In2ZrI4Cl2 (No. 12) / r2SCAN+rVV10 shifted to the HSE06 gap / index of refraction at 589 nm for light polarized 26° from the c-axis 2.48 / refractive index along the b axis at 589 nm 2.70 / 589 nm refractive index along an indicatrix axis inclined at 19° to a 2.78
NaScSeS (No. 160) / r2SCAN shifted to the HSE06 gap / refractive index for 589 nm light polarised normal to the c axis 2.66 / refractive index along the c axis at 589 nm 2.39
PbCuF4 (No. 140) / r2SCAN shifted to the HSE06 gap / refractive index for 589 nm light polarised normal to the c axis 1.69 / refractive index along the c axis at 589 nm 1.72
Ca3CoN3 (No. 176) / r2SCAN shifted to the HSE06 gap / refractive index for 589 nm light polarised normal to the c axis 3.52 / refractive index along the c axis at 589 nm 2.52